Simulation summary

compound, symmetry, system, method, remark, result
Ta3N, "P-6m2, No. 187", -, HSE06 hybrid DFT, -, enthalpy of formation -0.47 eV per atom
Ti2GeAsTe2, P-4m2, -, rVV10, -, lowest Γ-point phonon frequency excluding acoustic modes (imaginary reported as negative) 63.10 cm⁻¹
Ba2BiTaO6, "C2/m, No. 12", (100)-plane biaxial strain: +1%, r2SCAN meta-GGA, -, maximum distance from Bi to its first-shell neighbors 2.373 Å; (100) out-of-plane strain -0.637 %
ordered In0.6Al0.4P0.4Sb0.6, "R3m, No. 160", -, r2SCAN meta-GGA, -, lowest Γ-point phonon frequency excluding acoustic modes (imaginary reported as negative) 28.03 cm⁻¹
B4N2PAs, R3m, +0.8% uniaxial strain along [11-20], mBEEF, -, calculated min. direct gap 0.911 eV
Ga2AlSbTe3, Cm, -, DFT (PBEsol), -, K_0 32 GPa
La2AlGe, "Amm2, No. 38", -, DFT (PBEsol), without LO-TO splitting, ω_max(Γ) 282 cm⁻¹
Na2LiSbS4, "P-42m, No. 111", -, HSE06 hybrid DFT, -, enthalpy of formation -0.85 eV per atom
BaCdOSe, P63mc, -, HSE06 hybrid DFT, doubtful: it includes the strain energy of another functional's geometry, enthalpy of formation -1.79 eV per atom
Hf4IrAu, P4/mmm, -, HSE06 hybrid DFT, -, mean atomic volume 19.7 Å³ per atom
BaSrTaNbO7, P1, -, DSH+SOC, -, calculated bandgap 7.64 eV
MnSi2, "P4/mmm, No. 123", -, HSE06 hybrid DFT, -, K_0 189 GPa
NiPd3In8, "Pm-3m, No. 221", -, DFT (PBEsol), -, shear sound speed (polycrystalline) 1.928 km/s; Debye temperature (elastic) 234.3 K
Sc6NiRu2Ir3, "C2/m, No. 12", -, CHGNet 0.3.0 (machine-learned potential), without LO-TO splitting, ω_max(Γ) 181 cm⁻¹
SbTe2Se3, "Pm, No. 6", -, PET-OMAD-S (machine-learned potential), -, mean atomic volume 26.4 Å³ per atom
Ti6O, "P-31m, No. 162", uniaxial [0001] strain of +3.6%, HSE06 hybrid DFT, -, N(E) within ~0.2 eV of E_F 0.487 states/eV per atom; strain energy 16.19 meV atom⁻¹; uniaxial stress σ (positive in tension) 9.518 GPa